Computed values

Task: estimate the MS1 result for rhombohedral RaPbCl6 [R-3, #148] (remark: doubtful).
Answer: conduction-band effective mass 0.69 m₀

Task: estimate the DFT (r2SCAN) result for InLaGe2O7 [C2/m].
Answer: conduction-band effective mass 0.38 m₀

Task: estimate the mBJ result for orthorhombic Na2NiO2 [Immm, #71].
Answer: conduction-band effective mass 2.09 m₀

Q: What does LAK give for orthorhombic Ba5SrTi4O14 [Amm2, #38]?
A: The conduction-band effective mass is 0.72 m₀.